Simulation summary

compound & space group & system & method & remark & result \\
\hline
Ti4W5Re3Au3 & I4mm, #107 & - & DFT-r2SCAN & - & volume per atom 15.9 Å^3/atom \\
Sr3Ga2SnGe3O14 & P321, #150 & - & G0W0 with spin-orbit coupling & - & theoretical VBM–CBM gap 5.22 eV \\
Y7BeIr16O48 & P31m, #157 & - & DFT-r2SCAN & - & volume per atom 12.4 Å^3/atom \\
LaIrO5 & P-1 & - & DFT-r2SCAN & the magnetic order is undecided & maximum magnetic moment on an individual atom 0.59 Bohr magnetons; μ_0M_s 0.00 T; absolute spin polarisation at the Fermi level 0.00 %; magnetic energy difference ΔE = E_other − E_FM (lowest-energy other order) -2 meV per magnetic atom \\
tuite (Ca3(PO4)2) & - & - & evGW0 & - & theoretical VBM–CBM gap 9.31 eV \\
KNb2CS2 & P-3m1, #164 & - & DFT-r2SCAN & - & compression modulus 111 GPa \\
Na2SrLa2CdTe2O12 & P1, #1 & - & DFT-HSE06 & - & theoretical minimum direct energy gap 4.77 eV; theoretical energy gap including spin-orbit interaction 4.63 eV \\
TiZnAl2 & P4/mmm, #123 & - & DFT-r2SCAN & - & theoretical density 4.62 g cm⁻³; signed distance to the hull of all other phases (positive above) -13 meV per atom; cohesive energy of the solid 3.76 eV per atom; electronic DOS g(E_F) 0.30 per eV per atom \\
HfZrRu4Si2 & P4/mmm & (001) surface & DFT-r2SCAN & may be polar & surface energy σ 2.58 J/m^2 \\
Sc7InGa2S12 & P-1, #2 & - & r2SCAN+rVV10 & - & magnetic moment 0.00 μ_B/atom \\
SnGe5As2 & R3m, #160 & - & r2SCAN+rVV10 & - & magnetic moment 0.00 μ_B/atom \\
Y7ScO12 & C2/c & - & DFT-HSE06 & - & theoretical VBM–CBM gap 5.54 eV \\
CsScSe2 & P63/mmc & - & r2SCAN+rVV10 & - & theoretical density 4.86 g cm⁻³; cohesive energy of the solid 4.47 eV per atom \\
LiBa24Sb6I29 & P1 & (001) surface & DFT-r2SCAN & - & surface energy σ 0.13 J/m^2 \\
Cu2WO4 & I4_1/amd, #141 & - & r2SCAN+U+rVV10 & - & heat of formation -1.33 eV per atom \\
RuIn3 & P42/mnm & - & DFT-r2SCAN & - & heat of formation -0.24 eV per atom \\